We ran r²SCAN+rVV10 on rev-vdW-DF2 geometries on an ordered monolayer of the thiol C6HF5S (R-SH → RS* + H*, R = pentafluorophenyl, H* on a surface anion) on pristine m-HfO2(-111) (coverage 3.44 molecules nm⁻², 3 per surface cell) (remark: not checked against measurements) and found that its reaction energy per molecule relative to the uncoated surface and gas-phase molecules (negative = favorable) is -1.93 eV.
When an ordered monolayer of the alkyne C8H6 (R-C≡CH → RCC* + ½ H2, R = phenyl) on bare Mo(110) surface (coverage 3.58 molecules nm⁻², 1 per surface cell) is calculated with rev-vdW-DF2 (remark: not checked against measurements), the reaction energy per molecule relative to the uncoated surface and gas-phase molecules (negative = favorable) is -3.76 eV, the ΔE_rxn per unit area (vs uncoated surface + gas, negative if exothermic) is -13.5 eV/nm² and the φ (uncoated substrate) is 4.86 eV.
When an ordered monolayer of the carboxylic acid C3H6O2 (R-COOH → RCOO* + ½ H2, R = ethyl) on bare W(110) surface (coverage 3.54 molecules nm⁻², 1 per surface cell) is calculated with rev-vdW-DF2 (remark: not checked against measurements; a carboxylate has bent over, and binds through its carbon too), the reaction energy per molecule relative to the uncoated surface and gas-phase molecules (negative = favorable) is -2.22 eV and the ΔE_rxn per unit area (vs uncoated surface + gas, negative if exothermic) is -7.8 eV/nm².
When an ordered monolayer of the carboxylic acid C12H24O2 (R-COOH → RCOO* + H*, R = undecyl, H* on a surface anion) on pristine m-WO3(001) (coverage 1.84 molecules nm⁻², 1 per surface cell) is calculated with BEEF-vdW on rev-vdW-DF2 geometries (remark: not checked against measurements; protons moved, so the layer isn't quite the equation's product), the reaction energy per molecule relative to the uncoated surface and gas-phase molecules (negative = favorable) is -1.54 eV.
When an ordered monolayer of the silanetriol C12H28O3Si (O-H* + R-Si(OH)3 → O-Si(OH)2R* + H2O, R = dodecyl) on OH/NH-terminated β-Si3N4(0001) (6.0 and 6.0 nm⁻², respectively) (coverage 2 molecules nm⁻², 1 per surface cell) is calculated with BEEF-vdW on rev-vdW-DF2 geometries (remark: not checked against measurements; the silanes aren't cross-linked), the reaction energy per molecule relative to the uncoated surface and gas-phase molecules (negative = favorable) is -1.34 eV.
When an ordered monolayer of the alkyne C10H18 (R-C≡CH → RCC* + ½ H2, R = octyl) on clean TiN(100) (coverage 3.74 molecules nm⁻², 1 per surface cell) is calculated with optB88-vdW on rev-vdW-DF2 geometries (remark: not checked against measurements), the reaction energy per molecule relative to the uncoated surface and gas-phase molecules (negative = favorable) is -1.28 eV.
We ran BEEF-vdW on rev-vdW-DF2 geometries on an ordered monolayer of the silanetriol C8H20O3Si (O-H* + R-Si(OH)3 → O-Si(OH)2R* + H2O, R = octyl) on hydroxylated α-Al2O3(0001) surface with 15.3 bridging OH groups per nm² (coverage 5.11 molecules nm⁻², 1 per surface cell) (remark: not checked against measurements; the silanes aren't cross-linked) and found that its reaction energy per molecule relative to the uncoated surface and gas-phase molecules (negative = favorable) is 0.02 eV.
When an ordered monolayer of the thiol C11H25NS (R-SH → RS* + ½ H2, R = 11-aminoundecyl) on bare Cu(111) surface (coverage 4.55 molecules nm⁻², 1 per surface cell) is calculated with optB88-vdW on rev-vdW-DF2 geometries (remark: not checked against measurements; without the metal adatoms that real thiolates bind), the reaction energy per molecule relative to the uncoated surface and gas-phase molecules (negative = favorable) is -2.47 eV.